Computed values

Calculations on an O atom (bonded to 1 In, 1 Ga and 1 Zn at 1.85 to 2.09 Å) in a-InGaZnO4 (cooling rate 3 K/ps) (no defects, quench #4) with r²SCAN with semicore states (remark: such values missed their lab check; a learned potential made the glass) yield a C_Q(¹⁷O) of 5.44 MHz.